Calculated properties

DD-PBE0 on HSE06 geometries gives the carbon-carbon pair ($\mathrm{C_{Si}}$–$\mathrm{C_{i}}$) in 4H-silicon carbide (4H polytype, charge +1, spin 1/2, on the quasi-cubic site of Si, about Cs symmetry, nucleus: C with 3 C at 1.40 to 1.52 Å, part of the defect and with the most spin) a ¹³C Fermi contact term a of 97.6 MHz, a ¹³C anisotropic hyperfine parameter b (A∥ = a + 2b) of 62.0 MHz and a Voronoi spin population of the atom of 0.570 electrons.